According to transition-state theory on rev-vdW-DF2//r²SCAN+rVV10, the reaction [C2H5O]* + Mo(PhEt)2 → [C2H5O]Mo(PhEt)* + PhEt (Mo(PhEt)2 = bis(ethylbenzene)molybdenum) at a full inhibitor layer of ethanol (bound by EtOH + OH* → C2H5O* + H2O; 5.4 per nm²) on amorphous Al2O3 with 7.2 OH per nm² (1.11 nm² cell, gas at 10 Pa) (remark: not checked against measurements; an unconfirmed saddle; crowded by its periodic images; one patch of a glass that a learned potential made; the slab has a lower form; with estimated vibrations) has an Arrhenius activation energy at 250 °C, relative to the adsorbed state of 2.88 eV and a log10 of the forward rate constant from the adsorbed state (s⁻¹) at 250 °C of -15.5. According to transition-state theory on rev-vdW-DF2//r²SCAN+rVV10, the reaction SiCl4 → SiCl3* + Cl* on bare Si0.5Ge0.5(100), with buckled dimers (p(2×2)) (1.22 nm² cell, gas at 10 Pa) (remark: this method missed its lab check on sticking probabilities; a lower path may exist; one random arrangement of the alloy; the saddle covers only part of the step; with estimated vibrations) has an Arrhenius activation energy at 250 °C, relative to the adsorbed state of 0.45 eV, a log10 of the forward rate constant from the adsorbed state (s⁻¹) at 250 °C of 8.4, a log10(k<sub>rev</sub>/s⁻¹) at 250 °C of -4.1 and a base-10 logarithm of the reactive sticking coefficient, 250 °C of -4.2. According to transition-state theory on ωB97M-V//r²SCAN+rVV10, the reaction C4H12NSi* + H2O → C4H13NOSi + H* at a full inhibitor layer of bis(dimethylamino)dimethylsilane (bound by SiMe2(NMe2)2 + H* → SiC4H12N* + C2H7N; 2.1 per nm²) on a-SiO<sub>2</sub> with a surface OH coverage of 4.1 per nm² (1.45 nm² cell, gas at 10 Pa) (remark: r2SCAN+rVV10 missed its lab check on layers' densities and losses; one patch of a glass that a learned potential made; the slab has a lower form) has an Arrhenius activation energy at 250 °C, relative to the adsorbed state of 1.56 eV, a log10 of the forward rate constant from the adsorbed state (s⁻¹) at 250 °C of -2.7, a log10(k<sub>rev</sub>/s⁻¹) at 250 °C of 1.1, a decadic logarithm of the rate constant for release of the gaseous product from the surface in s⁻¹ at 250 °C of 12.3 and a base-10 logarithm of the reactive sticking coefficient, 250 °C of -14.9. At the transition-state theory on rev-vdW-DF2//r²SCAN+rVV10 level, the reaction Ru(cymene)(chd) → C16H21Ru* + H* (by C-H scission; Ru(cymene)(chd) = (1,3-cyclohexadiene)(p-cymene)ruthenium) at a full inhibitor layer of acetic acid (bound by AcOH → C2H3O2* + ½ H2; 7.6 per nm²), less one molecule per cell, on bare Ru(0001) slab (1.57 nm² cell, gas at 10 Pa) (remark: not checked against measurements; with estimated vibrations) shows an Arrhenius activation energy at 250 °C, relative to the adsorbed state of 1.55 eV, a log10 of the forward rate constant from the adsorbed state (s⁻¹) at 250 °C of -2.6, a log10(k<sub>rev</sub>/s⁻¹) at 250 °C of 9.9 and a base-10 logarithm of the reactive sticking coefficient, 250 °C of -18.0. At the transition-state theory on r²SCAN+rVV10 level, the reaction Hf(NMe2)4 → C8H23HfN4* + H* (by C-H scission; Hf(NMe2)4 = tetrakis(dimethylamido)hafnium) at a full inhibitor layer of thiophene (bound by thiophene → C4H4S*; 2.7 per nm²) on bare W(110) slab (1.48 nm² cell, gas at 10 Pa) (remark: not checked against measurements; with estimated vibrations) shows an Arrhenius activation energy at 250 °C, relative to the adsorbed state of 0.82 eV, a log10 of the prefactor of the reaction from the adsorbed state in s⁻¹ at 250 °C of 8.5, a log10 of the forward rate constant from the adsorbed state (s⁻¹) at 250 °C of 0.7, a log10(k<sub>rev</sub>/s⁻¹) at 250 °C of 9.2 and a base-10 logarithm of the reactive sticking coefficient, 250 °C of -10.0. According to transition-state theory on optB88-vdW//r²SCAN+rVV10, the reaction N-H* + HfCp2Me2 → N-Hf(C5H5)2Me* + CH4 (HfCp2Me2 = bis(cyclopentadienyl)dimethylhafnium) at a full inhibitor layer of acetic acid (bound by AcOH + NH2* → C2H3O2* + NH3; 4.3 per nm²), less one molecule per cell, on amorphous Si<sub>3</sub>N<sub>4</sub> surface with 4.3 NH<sub>2</sub> nm⁻² and 4.3 NH nm⁻² (1.16 nm² cell, gas at 10 Pa) (remark: not checked against measurements; its edge-sharing tetrahedra may be unusually reactive; one patch of a glass that a learned potential made; the slab has a lower form; with estimated vibrations) has an Arrhenius activation energy at 250 °C, relative to the adsorbed state of 1.60 eV, a log10 of the forward rate constant from the adsorbed state (s⁻¹) at 250 °C of -4.8, a log10(k<sub>rev</sub>/s⁻¹) at 250 °C of -10.1, a decadic logarithm of the rate constant for release of the gaseous product from the surface in s⁻¹ at 250 °C of 12.4 and a base-10 logarithm of the reactive sticking coefficient, 250 °C of -12.8. At the transition-state theory on rev-vdW-DF2//r²SCAN+rVV10 level, the reaction [C4H9S]* + Ru(EtCp)(dmpd) → dmpd* + [C4H9S]Ru(EtCp) (Ru(EtCp)(dmpd) = (2,4-dimethylpentadienyl)(ethylcyclopentadienyl)ruthenium) at a full inhibitor layer of butanethiol (bound by BuSH → C4H9S* + ½ H2; 5.6 per nm²), less one molecule per cell, on clean (100) surface of TiN (1.78 nm² cell, gas at 10 Pa) (remark: not checked against measurements; from a constrained structure, not a true saddle; its electronic state is in doubt; the reference layer relaxed to a lower form; with estimated vibrations) shows an Arrhenius activation energy at 250 °C, relative to the adsorbed state of 6.03 eV and a log10 of the forward rate constant from the adsorbed state (s⁻¹) at 250 °C of -44.5. According to transition-state theory on r²SCAN+rVV10, the reaction MoOCl3* + H2 → MoHOCl2* + HCl on OH-terminated a-HfO<sub>2</sub> (6.7 groups/nm²) with MoOCl<sub>4</sub> dissociatively chemisorbed as MoOCl<sub>3</sub>* + Cl* (1.19 nm² cell, gas at 10 Pa) (remark: not checked against measurements; a lower path may exist; one patch of a glass that a learned potential made; the precursor's own reaction is doubtful; the reference surface relaxed to a lower form) has an Arrhenius activation energy at 250 °C, relative to the adsorbed state of 1.17 eV, a log10 of the prefactor of the reaction from the adsorbed state in s⁻¹ at 250 °C of 8.7, a log10 of the forward rate constant from the adsorbed state (s⁻¹) at 250 °C of -2.6 and a base-10 logarithm of the reactive sticking coefficient, 250 °C of -14.5. At the transition-state theory on HSE06-D3(BJ)//r²SCAN+rVV10 level, the reaction O-H* + hexyne → O-(hexyne·H)* (hexyne = 3-hexyne) on hydroxylated (-111) surface of monoclinic ZrO<sub>2</sub>, with 4.5 bridging OH groups per nm² (1.33 nm² cell, gas at 10 Pa) (remark: r2SCAN+rVV10 missed its lab check on sticking probabilities; a lower path may exist) shows an Arrhenius activation energy at 250 °C, relative to the adsorbed state of 1.22 eV, a log10 of the forward rate constant from the adsorbed state (s⁻¹) at 250 °C of 0.2, a log10(k<sub>rev</sub>/s⁻¹) at 250 °C of -2.2 and a log10 of the one-way (forward) rate per site in s⁻¹ at 250 °C, with no reverse reaction of -4.2. At the transition-state theory on rev-vdW-DF2//r²SCAN+rVV10 level, the reaction [C4H7O]* + HfCl4 → Cl* + [C4H7O]HfCl3* at a full inhibitor layer of butanal (bound by butanal → C4H7O* + ½ H2; 5.9 per nm²), less one molecule per cell, on bare Mo(110) slab (1.54 nm² cell, gas at 10 Pa) (remark: not checked against measurements; an inhibitor lifts off the surface, over an unknown barrier; an unconfirmed saddle; includes a rearrangement of the surface; the top may be a constrained point on the way into the layer; with estimated vibrations) shows an Arrhenius activation energy at 250 °C, relative to the adsorbed state of 0.68 eV, a log10 of the forward rate constant from the adsorbed state (s⁻¹) at 250 °C of 6.0, a log10(k<sub>rev</sub>/s⁻¹) at 250 °C of 6.3 and a log10 of the one-way (forward) rate per site in s⁻¹ at 250 °C, with no reverse reaction of -4.4.